DFT results

Zr2Br3Cl5 in P1, triclinic / PET-MAD-S 1.6+D3(BJ) (machine-learned potential) / E_f -2.03 eV per atom